DFT results

Calculations on the gas-phase dissociation WO2(OMe)2⁻ → WO2(OMe)⁻ + OCH3 with ωB97M-V//ωB97X-D3(BJ) (remark: not checked against measurements) yield a 0 K dissociation energy of 3.39 eV.

Calculations on an O vacancy (charge +1; the missing O was bonded to 2 In and 1 Ga; nearest metals In at 2.1 Å, In at 2.2 Å, Ga at 3.0 Å, In at 3.2 Å and Ga at 3.5 Å) in amorphous InGaZnO4 with r2SCAN (remark: not checked against measurements; a learned potential made the glass; it may ionize in a larger cell; this form is never the stable one in HSE06) yield an rms EPR linewidth ΔB_rms (whole pattern, In, Ga and H hyperfine structure) of 472.1 mT, an RMS field spread σB of the whole In, Ga and H EPR hyperfine pattern about its center of gravity (largest single-nucleus contribution excluded) of 54.8 mT and a spin-density participation ratio normalised to a cell of about 170 atoms of 0.043.

Calculations on the initial uptake of HfCl4 after the inhibitor 2,2,6,6-tetramethyl-3,5-heptanedione (enol) (100 Pa; a layer with a one-molecule gap in each cell wherever it stays) on clean Cu(111) vs. amorphous SiO₂ with 4.1 OH/nm² (precursor gas at 10 Pa) with transition-state theory on r2SCAN+rVV10 (no better than guessing on published processes) (remark: this method missed its lab check on sticking probabilities; first steps on ideal surfaces, not a film's selectivity; one patch of a glass that a learned potential made; the limits are for a further step that takes 1 s or no time; the slab has a lower form; this approach missed its lab check on selectivity; uptake on Cu(111) is rough; uptake on SiO2 may be too low) yield a log10 uptake-rate ratio, Cu(111) over SiO₂, at 250 °C (lower bound) of -2.7, a log10 uptake-rate ratio, Cu(111) over SiO₂, at 350 °C (lower bound) of -4.8, an orders of magnitude by which uptake on Cu(111) is faster than on SiO₂ at 250 °C, upper limit of 0.0 and an orders of magnitude by which uptake on Cu(111) is faster than on SiO₂ at 350 °C, upper limit of 0.0.

Calculations on an O atom (bonded to 1 In and 2 Ga; 3.59 Å from the defect) at an O vacancy (charge +2; the missing O was bonded to 1 In and 2 Ga; nearest metals Ga at 1.8 Å, In at 2.3 Å, Ga at 2.7 Å, Ga at 2.8 Å and In at 3.2 Å) in amorphous In-Ga-O with In:Ga = 1:1 with HSE06 on r2SCAN geometries (remark: such values missed their lab check; a learned potential made the glass; includes a lasting rearrangement of the glass) yield a C_Q (e²qQ/h) of ¹⁷O of 4.79 MHz.

With r2SCAN+rVV10, we obtain for the reaction MoO2Cl2 → MoOCl2* + O* (dissociative adsorption) on bare Ru(0001) (1.01 nm² cell) (remark: the saddle covers only a later part of the step; the saddle may be that of another motion) a transition-state Bader charge of the reacting Ru atom of 0.11 e, a transition-state Bader charge of the reacting Mo atom of 1.61 e and a transition-state Bader charge of the reacting O atom of -0.91 e.

With r2SCAN-D4//ωB97X-D3(BJ), we obtain for the gas-phase dissociative ionization e⁻ + PHMe2 → PMe2⁺ + H + 2 e⁻ (remark: not checked against measurements) a thermochemical threshold at 0 K of 11.26 eV.

With r2SCAN+rVV10, we obtain for the reaction Hf* + 4 Cl* + 2 HBr(g) → Hf vacancy + HfCl2Br2(g) + 2 HCl(g) at a top Hf atom (originally bonded to 4 O and 3 Cl) on Cl-terminated (-111) surface of monoclinic HfO₂ with 9.2 Cl atoms per nm² (1.31 nm² supercell) (remark: this method missed its lab check on which materials etch; includes the strain of a crowded layer; may include a rearrangement of the surface) a ΔE_rxn per atom removed (overall reaction) of 1.51 eV.

Calculations on the Ag_Cu-N_i pair in Cu (Fm-3m) (108-site supercell, pair separation 4.03 Å, 1 common host neighbor, N coordinated by 6 Cu) with PBEsol on rescaled r2SCAN geometries (remark: not checked against measurements) yield a pair binding energy (positive when binding is favorable) of 0.009 eV.

Calculations on regular bond between two germanium atoms near the Ge(001)/GeO₂ interface (1.1 Å into the Ge from interface 1, total charge 0, reaction: among the atoms of Ge-Ge + NH3, a step that breaks Ge-Ge, Ge-Ge, Ge-N and N-H and forms Ge-H, Ge-N and Ge-H) with RPBE (remark: one path at one site in one model; a more direct path may be much lower; not checked against measurements) yield a forward energy barrier of 3.04 eV and a reverse reaction barrier of 0.50 eV.

Calculations on interstitial Zn in rhombohedral YOF (R-3m) with r2SCAN with HSE06 band edges (remark: a lower state may be missing) yield a 0–0 transition energy for hole capture starting from charge state 0 of 4.17 eV, a structural relaxation energy after a defect of charge 0 captures a hole of 1.39 eV, an average vibrational quantum for hole capture by a center of charge 0 of 58 meV, a lower-bound estimate of the Huang–Rhys parameter S for hole trapping in charge state 0 of 24.1, a classical activation energy for non-radiative capture of a hole by the defect with charge 0 of 1.39 eV and an emission linewidth at 300 K for hole capture by the 0 charge state of 0.74 eV.

Calculations on the bimolecular gas-phase exchange HfF₄ + Zn(C₂H₅)₂ → Hf(C₂H₅)F₃ + Zn(C₂H₅)F with collision-limit rate theory on PW6B95-D3(BJ)//ωB97X-D3(BJ) (remark: not checked against measurements; no saddle was found, and the real rate may be far lower) yield a log10 of an upper limit on the rate constant (cm³ molecule⁻¹ s⁻¹) at 100 °C in the high-pressure limit of -22.0, a log10 of an upper limit on the rate constant (cm³ molecule⁻¹ s⁻¹) at 200 °C in the high-pressure limit of -19.1, a log10 of an upper limit on the rate constant (cm³ molecule⁻¹ s⁻¹) at 300 °C in the high-pressure limit of -17.3 and a log10 of an upper limit on the rate constant (cm³ molecule⁻¹ s⁻¹) at 400 °C in the high-pressure limit of -15.9.

Calculations on thermal ALD of NiSi2 on Si-terminated NiSi2(111) from NiCp(NO), then SiH3CH3 (doses: 10 Pa for 2 s then 100 Pa for 10 s, with 5 s purges) with a mean-field microkinetic model on optB88-vdW//rev-vdW-DF2 (worse than guessing on published processes) (remark: this model missed its lab check; growth from the precursor alone may be false; the model has no sink for the precursor's carbon, so any that stays limits growth; saturation is unsure, as dense layers rebuild the surface; no growth of NiSi2, with solid SiO2 favoured; that may be false, as this functional puts deposition too far uphill) yield a net Ni atom uptake per ALD cycle at 400 °C of 0.00 atoms/nm² and a net Si atom uptake per ALD cycle at 400 °C of 0.00 atoms/nm².